I-precovered (6.2 nm⁻²), Al-terminated θ-CuAl2(001) with adsorbed Al(C2H5)3, slab cell with a surface area of 1.46 nm² by RPBE//rev-vdW-DF2 (remark: a rough estimate, and no saddle) -> energy to press the molecule through the layer, relative to the gas 3.25 eV